Computed values

With SCAN, we obtain for Li₂CdGeO₄ [Pc] a ΔHf of -1.9 eV atom⁻¹.
Calculations on the (-111) face of Li₁₈Cd₁₁Sn₉SbHS₃₉ [P1] with DFT-r2SCAN yield an E_surf of 0.3 J/m^2.
Calculations on NaLuSiO4 [Pnma] with DFT-r2SCAN yield a mean atomic volume of 13 Å³ per atom.
Calculations on GeSe₂ (germanium diselenide) [Fdd2] with r2SCAN+rVV10 yield a shear modulus μ of 13 GPa and a modulus of elasticity in tension of 32 GPa. In the lab, GeSe2 (amorphous) shows a shear modulus of 10 GPa and a Young's modulus of 27.5 GPa.
With r2SCAN+DMFT at 600 K with a fixed double counting, we obtain for Ni6PtGe [Fm-3m] (double counting: fixed, kelvin: 600) a spectral weight on magnetic ions normalised to the total at the poorer edge of the DMFT energy gap, assigned 0 if there is no gap or a broad band sets it of 0.00 %.
With DFT-r2SCAN, we obtain for BaInI₃ [Pnma] a bulk modulus K of 13 GPa.
With OFR2, we obtain for Pt₈AlGe₇ [Pm] a ρ_calc of 13.52 g/cm^3 and an electronic DOS g(EF) of 0.25 per eV per atom.
Calculations on the (010) face of VMn₈Si₂B₉ [Cmcm] with DFT-r2SCAN yield an E_surf of 2.5 J/m^2.